* VMo2 intermetallic (Cmcm), (0 1 0)-oriented surface, t_film = 19.5 Å: r2SCAN+D3(BJ) (remark: doubtful: the k-mesh, or the interpolation on it, may be too coarse) D(E) averaged from about 0.2 eV below to about 0.2 eV above EF 0.618 states/eV per atom
* IrRh2Co4 intermetallic (C2/m), (1 0 0)-oriented surface, t_film = 4.2 Å: r2SCAN meta-GGA D(E) averaged from about 0.2 eV below to about 0.2 eV above EF 1.004 states/eV per atom, spin polarization ratio near the Fermi energy -42.88 %, largest single-site spin moment (m_max) 2.074 Bohr magnetons
* YGa3Al2 intermetallic (P-3m1), (10-10)-oriented surface, t_film = 15.7 Å: r2SCAN meta-GGA D(E) averaged from about 0.2 eV below to about 0.2 eV above EF 0.316 states/eV per atom
* Zr2TiGa2 intermetallic (P4/mbm): BEEF-vdW D(E) averaged from about 0.2 eV below to about 0.2 eV above EF 0.869 states/eV per atom, spin polarization ratio near the Fermi energy -5.51 %, largest single-site spin moment (m_max) 0.877 Bohr magnetons